Calculations on MnRh2O5H in P-6m2, hexagonal with r2SCAN+rVV10 yield a formation energy of -1.28 eV/atom.
Calculations on PdSb2O6 in P-31m, trigonal with r2SCAN yield a magnetic moment per atom of 0.00 μB per atom.
Calculations on the yttrium carbide Y5C in C2/m, monoclinic with r2SCAN yield a ρ of 4.32 g/cm3, an energy above the convex hull of competing phases of 46 meV atom⁻¹, a cohesive energy of the solid of 4.87 eV/atom and a density of states at the Fermi energy of 0.39 per eV per atom.
Calculations on Ti4Te5 in C2/m (no spin) with r2SCAN+rVV10 yield a formation energy of -0.83 eV/atom.
With r2SCAN+rVV10, we obtain for SiAs2Se5 in P-1, triclinic a formation energy of -0.26 eV/atom.
Calculations on the cobalt iron selenide CoFeSe3 in P21/m, monoclinic with r2SCAN+rVV10 yield a formation energy of -0.30 eV/atom.
With r2SCAN, we obtain for the barium platinum oxide BaPt2O5 in C2/m, monoclinic (remark: the magnetic order is undecided) a magnetic moment per atom of 0.03 μB per atom.
With r2SCAN, we obtain for the (001) surface of Co9Si4B2 in I-42m a surface energy per unit area of 2.14 J m⁻².
Calculations on the lanthanum copper iron oxide La2CuFeO6 in P21/c, monoclinic with derived from the RPA on the spins' coupling (on r2SCAN+U's orbitals) yield an absolute RPA energy difference between the ferromagnetic state and the lowest-energy competing magnetic order of 442 meV per magnetic atom.
Calculations on the palladium arsenide Pd5As3 in P21/m, monoclinic with r2SCAN+rVV10 yield a mean atomic volume of 16.2 Å³ per atom.
With PBEsol, we obtain for intermetallic NiPd2 in Immm, orthorhombic a compression modulus of 207 GPa.
Calculations on the magnesium zinc beryllium oxide MgZnBeO3 in C2/c, monoclinic with r2SCAN yield a formation energy of -2.43 eV/atom.
Calculations on Bi2Sn2O5 in P21 with r2SCAN+rVV10 yield a formation energy of -1.50 eV/atom.
Calculations on rock-salt CrC (spin polarisation off) with r2SCAN yield a mean atomic volume of 8.3 Å³ per atom.
Calculations on Zn4As2Se in C2, monoclinic with r2SCAN+rVV10 yield a magnetic moment per atom of 0.00 μB per atom.
Calculations on intermetallic Mn2Al9 in P21/c, monoclinic (double counting: fixed, bands: r2scan, kelvin: 600) with r2SCAN+DMFT at 600 K with a fixed double counting yield a magnetic-ion contribution to the states at the poorer edge of the DMFT gap (0 if there is no gap or a wide band sets it) of 0.00 %.
With r2SCAN+U, we obtain for GaVO3 in R-3 a compression modulus of 229 GPa.
Calculations on TiMnRuAl in F-43m with PBEsol yield a ρ of 7.20 g/cm3, an energy above the convex hull of competing phases of 72 meV atom⁻¹ and a density of states at the Fermi energy of 1.18 per eV per atom.
Calculations on NaBiReTcO6 in R3, rhombohedral with r2SCAN yield a mean atomic volume of 12.0 Å³ per atom.
Calculations on In2Ge2S3 in P-3m1 with r2SCAN+rVV10 yield a mean atomic volume of 24.4 Å³ per atom.
With r2SCAN, we obtain for the vanadium manganese cobalt silicide V2MnCo3Si2 in Pn-3m, cubic a compression modulus of 244 GPa.
Calculations on the (010) surface of Na2Sn2Se3 in C2/c with r2SCAN+rVV10 yield a surface energy per unit area of 0.33 J m⁻².
With r2SCAN+rVV10, we obtain for Sn3S5 in Cmcm a mean atomic volume of 22.7 Å³ per atom.
Calculations on the lanthanum iron rhodium telluride La2FeRhTe6 in C2/m, monoclinic with r2SCAN+rVV10 yield a maximum local magnetic moment of 3.26 μB, a magnetization of 0.00 T, a spin polarization ratio at the Fermi energy (absolute value) of 0.00 % and a lowest energy among non-FM spin configurations, referenced to FM of -90 meV per magnetic atom.
Calculations on In2IrO5 in Pnma with r2SCAN yield a mean atomic volume of 12.1 Å³ per atom.
Calculations on the platinum iridium oxide PtIr2O6 in P42/mnm, tetragonal with r2SCAN yield a calculated energy gap of 0.00 eV.
With r2SCAN+rVV10, we obtain for CuSbSe2 in P3m1 an energy above the convex hull of competing phases of 46 meV atom⁻¹.
Calculations on the platinum technetium oxide Pt2TcO6 in P-31m, trigonal with HSE06 yield a calculated energy gap of 2.09 eV.
With r2SCAN+rVV10, we obtain for the gold molybdenum telluride Au4MoTe4 in P63/mmc, hexagonal a calculated energy gap of 0.00 eV.
Calculations on NaAgCuAuS2 in P4/nmm, tetragonal with r2SCAN yield a formation energy of -0.36 eV/atom.
Calculations on the lanthanum tungsten oxide La2WO5 in P4/nmm, tetragonal with r2SCAN yield a ρ of 7.60 g/cm3, an energy above the convex hull of competing phases of 286 meV atom⁻¹ and a cohesive energy of the solid of 6.70 eV/atom.
Calculations on an intermetallic Mg3Nb15Sn2(112) slab in P-4m2, tetragonal with r2SCAN yield a surface energy per unit area of 2.01 J m⁻².